First-principles data

SiGe (Imm2) / SevenNet-0 (machine-learned potential) / elastic Debye temperature: 348.0 K
LiBiPCl (Pmn2_1) / PBEsol / elastic Debye temperature: 222.8 K
In2GaAlS6 (R3), R3-ordered, unlike-pair fraction 88% / PET-OMAD-S (machine-learned potential) / elastic Debye temperature: 322.4 K
ordered InP0.5As0.5 (Pm) / PET-OMat-S (machine-learned potential) / elastic Debye temperature: 260.8 K
Li2Zn (P6/mmm) / LDA / elastic Debye temperature: 361.2 K
ordered Hf0.5Ti0.5N (P4/mmm) / PBE / elastic Debye temperature: 626.9 K
HfWSiC (Pmmm) / PBE / elastic Debye temperature: 323.6 K
PdO2 (I4_1/amd) / MACE-MPA-0 (machine-learned potential) / elastic Debye temperature: 387.1 K
TiIrAl (P3m1) / PBE / elastic Debye temperature: 318.0 K
In2GaP2As (P3m1) / PBEsol / elastic Debye temperature: 303.9 K
ordered Mg0.5Hg0.5S (P-4m2) / PBEsol / elastic Debye temperature: 212.5 K
SnGeO4 (Cmmm) / PBEsol / elastic Debye temperature: 602.0 K